optB86b-vdW gives trigonal InNb<sub>2</sub>CS<sub>2</sub> [P-3m1] (anion: S) a ΔE<sub>rxn</sub> for hydrolytic decomposition yielding H<sub>2</sub>S of -0.68 eV per H₂O.